First-principles data

Q: What does HSE06 give for the (241) surface of CsCdAuS2 (Cmme) (ending in S over Cs, from the bulk band edges)?
A: The E_vac − E_VBM is 5.13 eV.

Q: What does HSE06 give for the (010) facet of AsOF (Cc) (AsF-terminated, with O beneath, from the bulk band edges)?
A: The E_vac − E_VBM is 7.27 eV.

Q: What does r²SCAN give for the (110) surface of BaSrHfSnO6 (F-43m) (ending in half a plane of O over BaSrHfSnO2, from the bulk band edges)?
A: The E_vac − E_VBM is 6.63 eV.

Q: What does r²SCAN give for the (101) facet of LaCuOTe (P4/nmm) (La-terminated, with CuO beneath, from the bulk band edges)?
A: The E_vac − E_VBM is 2.81 eV.

Task: estimate the HSE06 result for the (10-1) facet of HfSe2S (P21/m) (S-terminated, with 2 Se beneath, from the bulk band edges).
Answer: E_vac − E_VBM 5.70 eV

Q: What does r2SCAN+rVV10 give for the (001) facet of Tm(OH)2Cl (P21/m) (Cl-terminated, with H beneath, from the bulk band edges) (remark: 4f levels left out)?
A: The E_vac − E_VBM is 7.67 eV.

Task: estimate the r²SCAN result for the (100) surface of CsB5O8 (P21/c) (ending in O over O and BO, from the bulk band edges).
Answer: E_vac − E_VBM 8.17 eV

Q: What does r²SCAN give for the (11-20) facet of Ba7Pd(BO3)6 (R-3) (terminated by a half-occupied layer of Ba2O2, with Ba beneath, from the bulk band edges)?
A: The E_vac − E_VBM is 3.86 eV.

Task: estimate the r²SCAN result for the (011) surface of Ba3(CO3)Cl4 (Pnma) (ending in 2 Cl over Ba, from the bulk band edges).
Answer: E_vac − E_VBM 6.76 eV

Q: What does HSE06 give for the (001) surface of BaCuO2 (Cmcm) (ending in BaCuO2 over BaCuO2, pattern: 2 of 2 that end so, from the bulk band edges)?
A: The E_vac − E_VBM is 4.12 eV.

Q: What does HSE06 give for the (11-1) surface of Zn3Ta2O8 (C2/c) (ending in 2 O over Zn and ZnTaO, from the bulk band edges)?
A: The E_vac − E_VBM is 8.72 eV.

Q: What does r²SCAN give for the (001) facet of scheelite ThGeO4 (terminated by 2 O, with ThGe beneath, from the bulk band edges)?
A: The E_vac − E_VBM is 7.38 eV.